{"compound": "ScGe(001) on YZn(100)", "method": "r2SCAN+rVV10", "work of separation [J/m^2]": 2.34, "closest atomic contact across the interface [Å]": 2.43, "work function of ScGe minus that of YZn [eV]": -0.59}
{"compound": "K2PdCl6(100) on PbSe(100)", "method": "r2SCAN+rVV10", "work of separation [J/m^2]": 0.21, "closest atomic contact across the interface [Å]": 3.33, "interfacial dipole energy [eV]": 0.07}
{"compound": "ZrRu(110) on Na2PtO2(001)", "method": "r2SCAN+rVV10", "remark": "this method failed a lab check: work of separation", "work of separation [J/m^2]": 2.07}
{"compound": "PdCoO2(01-15) on Ta2N(11-2-1)", "method": "r2SCAN+rVV10", "work of separation [J/m^2]": 3.64, "closest atomic contact across the interface [Å]": 1.97, "work function of PdCoO2 minus that of Ta2N [eV]": -0.04}
{"compound": "Fm-3m TbN(100) on Pnma SrGd2O4(001)", "method": "r2SCAN+rVV10", "work of separation [J/m^2]": 1.89, "closest atomic contact across the interface [Å]": 2.29, "interfacial dipole energy [eV]": -0.95}
{"compound": "Ru(0001) deposited on Re-terminated ReB2(0001) (rhenium diboride structure)", "method": "r2SCAN+rVV10", "work of separation [J/m^2]": 5.44, "work of adhesion W_ad (at most 2γ_metal) [J/m^2]": 5.44, "interfacial separation [Å]": 2.30}
{"compound": "PtAs2(110) on Mg2GeO4(110)", "method": "r2SCAN+rVV10", "work of separation [J/m^2]": 1.46, "closest atomic contact across the interface [Å]": 2.09, "interfacial dipole energy [eV]": 0.19}
{"compound": "ThSe(100) on ScF3(100)", "method": "r2SCAN+rVV10", "remark": "this method failed a lab check: work of separation", "work of separation [J/m^2]": 0.70}
{"compound": "Ba(110) deposited on AlN(11−20) (wurtzite structure)", "method": "r2SCAN+rVV10", "remark": "this method failed its lab check", "work of separation [J/m^2]": 1.20, "work of adhesion W_ad (at most 2γ_metal) [J/m^2]": 0.80, "Young's contact angle [°]": 0}
{"compound": "P6/mmm YB2(10-11) on P4/mmm K2PdCl4(001)", "method": "r2SCAN+rVV10", "remark": "this method failed a lab check: work of separation", "work of separation [J/m^2]": 2.03}
{"compound": "AgGaTe2(110) on CuInTe2(110)", "method": "r2SCAN+rVV10", "work of separation [J/m^2]": 0.85, "minimum atom–atom separation across the interface [Å]": 2.58, "dipole at the interface [eV]": 0.08}
{"compound": "Ag(001) deposited on B-terminated ScB2(11−21) (aluminium diboride structure)", "method": "r2SCAN+rVV10", "work of separation [J/m^2]": 2.29, "work of adhesion W_ad (at most 2γ_metal) [J/m^2]": 2.29, "Young's contact angle [°]": 40, "interfacial separation [Å]": 1.94}
{"compound": "Cr(110) deposited on VB(101) (CrB structure)", "method": "r2SCAN+rVV10", "work of separation [J/m^2]": 4.55, "work of adhesion W_ad (at most 2γ_metal) [J/m^2]": 4.55, "interfacial separation [Å]": 1.72}
{"compound": "SrH2(100) on BaWO4(112)", "method": "r2SCAN+rVV10", "work of separation [J/m^2]": 0.97, "closest atomic contact across the interface [Å]": 2.00, "interfacial dipole energy [eV]": 0.54}
{"compound": "LaMg2(111) on BaNiO3(10-10)", "method": "r2SCAN+rVV10", "remark": "this method failed a lab check: work of separation", "work of separation [J/m^2]": 3.00}
{"compound": "ScAl3C3(0001) on ScAl3N4(010) [wurtzite (11-20)]", "method": "r2SCAN+rVV10", "work of separation [J/m^2]": 2.21, "closest atomic contact across the interface [Å]": 1.97, "interfacial dipole energy [eV]": -1.19}
{"compound": "SrN2O6(100) on HgCdO2(11-1)", "method": "r2SCAN+rVV10", "work of separation [J/m^2]": 0.41, "closest atomic contact across the interface [Å]": 2.39, "interfacial dipole energy [eV]": 0.54}
{"compound": "P6/mmm BaAg5(10-10) on I4/mmm WSi2(101)", "method": "r2SCAN+rVV10", "work of separation [J/m^2]": 1.94, "closest atomic contact across the interface [Å]": 2.54, "work function of BaAg5 minus that of WSi2 [eV]": -2.37}
{"compound": "Ru(0001) deposited on ThO2(111) (fluorite structure)", "method": "r2SCAN+rVV10", "remark": "this method failed a lab check: a work of adhesion's change between two substrates", "work of separation [J/m^2]": 1.30, "work of adhesion W_ad (at most 2γ_metal) [J/m^2]": 1.30, "Young's contact angle [°]": 127}
{"compound": "La(111) deposited on Ta2C(01−11) (anti-CdI2 structure)", "method": "r2SCAN+rVV10", "work of separation [J/m^2]": 2.71, "work of adhesion W_ad (at most 2γ_metal) [J/m^2]": 1.70, "Young's contact angle [°]": 0, "interfacial separation [Å]": 2.57}
{"compound": "Mn2Au(001) on AgTcO4(001)", "method": "r2SCAN+rVV10", "remark": "this method failed a lab check: work of separation", "work of separation [J/m^2]": 3.25}
{"compound": "P63mc Ru7B3(0001) on F-43m CuCl(111)A", "method": "r2SCAN+rVV10", "remark": "this method failed a lab check: work of separation", "work of separation [J/m^2]": 2.12}
{"compound": "TiN(100) on PbTe(100)", "method": "r2SCAN+rVV10", "remark": "this method failed a lab check: work of separation", "work of separation [J/m^2]": 0.66}
{"compound": "SrTiO3(110) on Sn2S3(101)", "method": "r2SCAN+rVV10", "work of separation [J/m^2]": 0.24, "closest atomic contact across the interface [Å]": 2.63, "interfacial dipole energy [eV]": 0.04}